Within r²SCAN, LaNiSb (P63/mmc) is found to have a volume of 24 Å^3/atom.
Within GGA-PBEsol, a B substitutional on C (site 2 of 3) in TiTa4C5 (R-3m, No. 166) (1/20 substitution) is found to have an average DOS within approximately ±0.4 eV of the Fermi level of 0.305 states/eV per atom.
Within r²SCAN, Ag3Ti4(110) (I4/mmm, No. 139) (d_slab = 10.2 Å) is found to have an E_vac − EF of 3.9 eV.
Within HSE, a Pd substitutional on Ni in Ni2ZrSi2 (I4/mmm, No. 139) (1/10 substitution) is found to have an average DOS within approximately ±0.4 eV of the Fermi level of 0.390 states/eV per atom.
The (11-20) surface of ScCo2ZnGe2 (P-3m1) (4.0 Å film) was studied in HSE, where its E_vac − EF equals 4.5 eV.
Li2S (dilithium sulfide) (P63/mmc, No. 194) was studied in HSE06@PBE, where its theoretical band gap equals 4.1 eV.
MnSr2O3F(100) (P4/nmm, No. 129) (d_slab = 7.6 Å) was studied in MACE-MPA-0 (machine-learned potential) (remark: not the ground state), where its surface energy per unit area equals 0.6 J m⁻².
AlIn2Sb3(100) (Pmmn, No. 59) (d_slab = 10.0 Å) was studied in r²SCAN (remark: doubtful: it includes the strain energy of another functional's geometry), where its surface energy per unit area equals 0.3 J m⁻².